Computed values

Compound & Space group & Method & Formation energy [eV per atom] \\
\hline
Mg$_{16}$Co$_{15}$PdGe$_{16}$ & I$\bar{4}$2m, no. 121 & r2SCAN & -0.2 \\